Computed values

Task: estimate the transition-state theory on rev-vdW-DF2//r2SCAN+rVV10 result for the reaction O-H* + Ru(tmm)(CO)3 → O-Ru(CO)3(tmm·H)* (Ru(tmm)(CO)3 = tricarbonyl(trimethylenemethane)ruthenium) at a full inhibitor layer of butanethiol (bound by BuSH + OH* → C4H9S* + H2O; 2.7 per nm²) on amorphous TiO2 with 4.1 OH per nm² (1.46 nm² cell, gas at 10 Pa) (remark: not checked against measurements; a higher saddle may lie on the way; a surface atom is drawn up, over an unknown barrier; an unconfirmed saddle; one patch of a glass that a learned potential made; the product can fall back, so it assumes a further step that takes 1 s; with estimated vibrations).
Answer: log10 of the net turnover frequency in s⁻¹ at 150 °C, neglecting competing reactions -13.1, log10 of the net turnover frequency in s⁻¹ at 250 °C, neglecting competing reactions -12.4 and log10 of the net turnover frequency in s⁻¹ at 350 °C, neglecting competing reactions -12.6

Q: What does transition-state theory on rev-vdW-DF2//r2SCAN+rVV10 give for the reaction Hf(OtBu)4 → Hf(OtBu)3* + OtBu* (Hf(OtBu)4 = tetrakis(tert-butoxo)hafnium) at a full inhibitor layer of 3-hexyne (bound by hexyne → C6H9* + ½ H2; 2.7 per nm²), less one molecule per cell, on bare Cu(111) (1.48 nm² cell, gas at 10 Pa) (remark: not checked against measurements; the inhibitors move aside, over an unknown barrier; with estimated vibrations)?
A: The log10 of the net turnover frequency in s⁻¹ at 150 °C, neglecting competing reactions is -21.7, the log10 of the net turnover frequency in s⁻¹ at 250 °C, neglecting competing reactions is -19.8 and the log10 of the net turnover frequency in s⁻¹ at 350 °C, neglecting competing reactions is -19.2.

Q: What does transition-state theory on ωB97M-V//r2SCAN+rVV10 give for the reaction N-H* + Hf(NMe2)4 → N-Hf(NMe2)3* + HNMe2 (Hf(NMe2)4 = tetrakis(dimethylamido)hafnium) at a full inhibitor layer of pivalic acid (bound by tBuCOOH + NH2* → C5H9O2* + NH3; 3.4 per nm²) on non-crystalline Si3N4 with 4.3 surface NH2 and 4.3 surface NH per square nanometer (1.16 nm² supercell, gas pressure 10 Pa) (remark: not checked against measurements; from a constrained structure, not a true saddle; its edge-sharing tetrahedra may be unusually reactive; one patch of a glass that a learned potential made; the final products' energy is unknown; the slab has a lower form; with estimated vibrations)?
A: The log10 of the net turnover frequency in s⁻¹ at 150 °C, neglecting competing reactions is -104.8, the log10 of the net turnover frequency in s⁻¹ at 250 °C, neglecting competing reactions is -86.1 and the log10 of the net turnover frequency in s⁻¹ at 350 °C, neglecting competing reactions is -73.3.

Task: estimate the transition-state theory on HSE06-D3(BJ)//r2SCAN+rVV10 result for the reaction C11H19O2* + H* → Hthd at a full inhibitor layer of 2,2,6,6-tetramethyl-3,5-heptanedione (enol) (bound by Hthd + OH* → C11H19O2* + H2O; 1.4 per nm²) on amorphous SiO2 with 4.1×10¹⁴ OH/cm² (1.45 nm² surface unit cell) (remark: r2SCAN+rVV10 missed its lab check on layers' densities and losses; one patch of a glass that a learned potential made; the loss may only thin the layer; the reference surface relaxed to a lower form; the slab has a lower form).
Answer: log10 of the net turnover frequency in s⁻¹ at 150 °C, neglecting competing reactions -22.5, log10 of the net turnover frequency in s⁻¹ at 250 °C, neglecting competing reactions -14.6, log10 of the net turnover frequency in s⁻¹ at 350 °C, neglecting competing reactions -9.4 and log10 of the net turnover frequency in s⁻¹ at 450 °C, neglecting competing reactions -5.6

Task: estimate the transition-state theory on r2SCAN+rVV10 result for the reaction C4H11OSi* → CH3* + C3H8OSi* at a full inhibitor layer of methoxytrimethylsilane (bound by SiMe3(OMe) → SiC4H11O* + ½ H2; 2.7 per nm²) on bare W(110) slab (1.48 nm² surface unit cell) (remark: this method missed its lab check on layers' densities and losses; a product that is written as adsorbed lies loose; other bonds change too; some of the layer's molecules broke further as it was packed; the product can fall back, so it assumes a further step that takes 1 s; the products may lie far above their lowest places).
Answer: log10 of the net turnover frequency in s⁻¹ at 150 °C, neglecting competing reactions -2.9, log10 of the net turnover frequency in s⁻¹ at 250 °C, neglecting competing reactions -2.3, log10 of the net turnover frequency in s⁻¹ at 350 °C, neglecting competing reactions -1.9 and log10 of the net turnover frequency in s⁻¹ at 450 °C, neglecting competing reactions -1.7

Q: What does transition-state theory on r2SCAN+rVV10 give for the reaction C6H6N* + H2O → aniline + OH* at a full inhibitor layer of aniline (bound by aniline + OH* → C6H6N* + H2O; 2.7 per nm²) on a-MoO3 with 4.1 OH/nm² (Mo native oxide model) (1.46 nm² supercell, gas pressure 10 Pa) (remark: this method missed its lab check on layers' densities and losses; from a constrained structure, not a true saddle; one patch of a glass that a learned potential made; with estimated vibrations)?
A: The log10 of the net turnover frequency in s⁻¹ at 150 °C, neglecting competing reactions is 0.8, the log10 of the net turnover frequency in s⁻¹ at 250 °C, neglecting competing reactions is 1.3, the log10 of the net turnover frequency in s⁻¹ at 350 °C, neglecting competing reactions is 1.6 and the log10 of the net turnover frequency in s⁻¹ at 450 °C, neglecting competing reactions is 1.9.

Task: estimate the transition-state theory on ωB97M-V//r2SCAN+rVV10 result for the reaction [C6H5N]H* + Ru(EtCp)2 → [C6H5N]Ru(EtCp)* + EtCpH (Ru(EtCp)2 = bis(ethylcyclopentadienyl)ruthenium) at a full inhibitor layer of aniline (bound by aniline + OH* → C6H6N* + H2O; 4.2 per nm²), less one molecule per cell, on amorphous HfO2 with 6.7×10¹⁴ OH/cm² (1.19 nm² supercell, gas pressure 10 Pa) (remark: not checked against measurements; one patch of a glass that a learned potential made; with estimated vibrations).
Answer: log10 of the net turnover frequency in s⁻¹ at 150 °C, neglecting competing reactions -28.9, log10 of the net turnover frequency in s⁻¹ at 250 °C, neglecting competing reactions -23.7 and log10 of the net turnover frequency in s⁻¹ at 350 °C, neglecting competing reactions -20.2

Task: estimate the transition-state theory on HSE06-D3(BJ)//r2SCAN+rVV10 result for the reaction O-H* + Hf(NMe2)4 → O-Hf(NMe2)3* + HNMe2 (Hf(NMe2)4 = tetrakis(dimethylamido)hafnium) at a full inhibitor layer of acetylacetone (enol) (bound by Hacac + OH* → C5H7O2* + H2O; 3.6 per nm²), less one molecule per cell, on amorphous Al2O3 with 7.2×10¹⁴ OH/cm² (1.11 nm² supercell, gas pressure 10 Pa) (remark: not checked against measurements; an unconfirmed saddle; one patch of a glass that a learned potential made; the separated products may be too high; the slab has a lower form; with estimated vibrations).
Answer: log10 of the net turnover frequency in s⁻¹ at 150 °C, neglecting competing reactions -16.3, log10 of the net turnover frequency in s⁻¹ at 250 °C, neglecting competing reactions -14.7 and log10 of the net turnover frequency in s⁻¹ at 350 °C, neglecting competing reactions -13.5